Calculated properties

indium gallium zinc oxide InGaZnO4 [P2/m], In vacancy defect adjacent to a substitutional W impurity at the In site, chemically ordered alloy
functional: HSE06 hybrid DFT
remark: W_In(+3) may not be converged; the host may rearrange around v_In(0)
pair binding energy (isolated defects minus complex) for Fermi energy at the valence band edge: 0.65 eV

alpha-quartz SiO2, substitutional N impurity at the O site adjacent to a substitutional B impurity at the Si site
functional: HSE06 hybrid DFT
remark: B_Si–N_O(+2) has rearranged away from the named sites; the host may rearrange around B_Si–N_O(+2)
pair binding energy (isolated defects minus complex) for (B_Si-N_O)⁺² from B_Si⁺¹ + N_O⁺¹: 2.75 eV

4H-SiC [P63mc], substitutional Sc impurity at the Si site adjacent to a substitutional B impurity at the C site
functional: HSE06 hybrid DFT
remark: B_C–Sc_Si(+3) can rearrange into a lower defect; B_C–Sc_Si(+3) has rearranged away from the named sites; B_C–Sc_Si can rearrange into a lower defect
pair binding energy (isolated defects minus complex) for Fermi energy at the valence band edge: 1.92 eV

wurtzite GaN, substitutional Li impurity at the Ga site adjacent to a substitutional Be impurity at the Ga site
functional: HSE06 hybrid DFT
remark: the host may rearrange around Be_Ga–Li_Ga(0)
pair binding energy (isolated defects minus complex) for (Be_Ga-Li_Ga)⁰ from Be_Ga⁰ + Li_Ga⁰: 1.13 eV

h-BN, N-on-B antisite adjacent to a substitutional C impurity at the B site
functional: HSE06 hybrid DFT
pair binding energy (isolated defects minus complex) for (C_B-N_B)⁺² from C_B⁺¹ + N_B⁺¹: -1.57 eV
pair binding energy (isolated defects minus complex) for (C_B-N_B)⁺¹ from C_B⁺¹ + N_B⁰: -0.21 eV
pair binding energy (isolated defects minus complex) for (C_B-N_B)⁰ from C_B⁰ + N_B⁰: 0.60 eV

HfO2 [Pca21], vacancy of Hf next to interstitial H
functional: HSE06 hybrid DFT
remark: the host may rearrange around v_Hf–H_i(+2); a lower state of v_Hf–H_i(+2) may be missing; v_Hf(0) can rearrange into a lower defect; the host may rearrange around v_Hf(0); v_Hf can rearrange into a lower defect
pair binding energy (isolated defects minus complex) for Fermi level at the host's own trapped hole's level: 1.64 eV

zircon-type HfSiO4, Si vacancy defect adjacent to a substitutional P impurity at the Si site
functional: HSE06 hybrid DFT
remark: P_Si–v_Si(+1) can rearrange into a lower defect; P_Si–v_Si can rearrange into a lower defect; v_Si(0) can rearrange into a lower defect; v_Si can rearrange into a lower defect
pair binding energy (isolated defects minus complex) for (P_Si-Vac_Si)⁺¹ from P_Si⁺¹ + Vac_Si⁰: 0.11 eV

zinc telluride ZnTe [F-43m], substitutional P impurity at the Te site adjacent to a substitutional Al impurity at the Zn site
functional: r2SCAN meta-GGA
pair binding energy (isolated defects minus complex) for (Al_Zn-P_Te)⁰ from Al_Zn⁺¹ + P_Te⁻¹: 0.57 eV

hafnium zirconium oxide HfZrO4 [Pc], Hf vacancy defect adjacent to a substitutional Ta impurity at the Hf site, chemically ordered alloy
functional: HSE06 hybrid DFT
remark: Ta_Hf–v_Hf(-5) may not be converged; some electrons of Ta_Hf(-4) may be the host's own; v_Hf can rearrange into a lower defect
pair binding energy (isolated defects minus complex) for Fermi energy at the conduction band edge: -1.20 eV

CaF2 [Fm-3m], Na on Ca's site next to a vacancy of Ca
functional: PBE0
pair binding energy (isolated defects minus complex) for (Na_Ca-Vac_Ca)⁻² from Na_Ca⁻¹ + Vac_Ca⁻¹: -0.12 eV

β-Si3N4, H in an interstitial position adjacent to a Si-on-N antisite
functional: HSE06 hybrid DFT
pair binding energy (isolated defects minus complex) for Fermi energy at the valence band edge: -0.89 eV
pair binding energy (isolated defects minus complex) for Fermi energy at mid-gap: 1.55 eV
pair binding energy (isolated defects minus complex) for Fermi energy at the conduction band edge: -0.07 eV
pair binding energy (isolated defects minus complex) for neutral pair from neutral constituents: 3.41 eV

monoclinic ZrO2, substitutional Si impurity at the Zr site adjacent to a substitutional Si impurity at the Zr site
functional: HSE06 hybrid DFT
pair binding energy (isolated defects minus complex) for (Si_Zr-Si_Zr)⁺¹ from Si_Zr⁰ + Si_Zr⁺¹: 0.93 eV
pair binding energy (isolated defects minus complex) for (Si_Zr-Si_Zr)⁰ from Si_Zr⁰ + Si_Zr⁰: 0.77 eV